{"formula": "Mg2ZrHfO6", "sg": "P4/mmm", "xc": "SevenNet-l3i5 (machine-learned potential)", "lowest zone-center optical phonon frequency (negative if imaginary) [1/cm]": -287.7}